Computed values

Task: estimate the ωB97M-V//r2SCAN+rVV10 result for the reaction HfI* + Cl* + HI(g) → HfI2* + HCl(g) at a top Hf atom (originally bonded to 4 O and 3 Cl) on HfO₂(1̄11) (monoclinic, chlorinated surface, 9.2 Cl/nm²) (lateral cell area of 1.31 nm²) (remark: not checked against measurements; includes the strain of a crowded layer; may include a rearrangement of the surface).
Answer: ΔE of ligand uptake 0.18 eV

Q: What does RPBE//r2SCAN+rVV10 give for the reaction Zr(C2H5)* + F* + C2H6(g) → Zr(C2H5)2* + HF(g) at a top Zr atom (originally bonded to 6 F) on β-phase ZrF₄(1̄11) (lateral cell area of 1.80 nm²) (remark: not checked against measurements)?
A: The ΔE of ligand uptake is 3.05 eV.

Task: estimate the RPBE//r2SCAN+rVV10 result for the reaction AlH2* + F* + SiH4(g) → AlH3* + SiH3F(g) at a top Al atom (originally bonded to 5 F) on amorphous AlF₃ (lateral cell area of 1.39 nm²) (remark: not checked against measurements; a state may be metastable; one site of one small amorphous model).
Answer: ΔE of ligand uptake 0.90 eV

Q: What does rev-vdW-DF2//r2SCAN+rVV10 give for the reaction Al(NMe2)2* + F* + Ga(NMe2)3(g) → Al(NMe2)3* + GaF(NMe2)2(g) at a top Al atom (originally bonded to 3 O and 3 F) on fluorinated α-Al₂O₃(0001) with 15.3 F/nm² (lateral cell area of 1.37 nm²) (remark: not checked against measurements; a state may be metastable; the last uptake includes an O atom's return to its site)?
A: The ΔE of ligand uptake is 1.27 eV.

Q: What does r2SCAN+rVV10 give for the reaction Hf(acac)2* + F* + Sn(acac)2(g) → Hf(acac)3* + SnF(acac)(g) at a top Hf atom (originally bonded to 6 F) on HfF4(100) (1.52 nm² cell) (remark: not checked against measurements; a state may be metastable)?
A: The ΔE of ligand uptake is 0.31 eV.

Q: What does RPBE//r2SCAN+rVV10 give for the reaction Ga* + NMe3(g) → Ga(NMe3)* at a top Ga atom (originally bonded to 3 F and 2 O) on fluorinated β-Ga₂O₃(010) with 11.6 F/nm² (lateral cell area of 1.37 nm²) (remark: not checked against measurements; the surface is metastable, as it has a lower form)?
A: The ΔE of ligand uptake is -0.60 eV.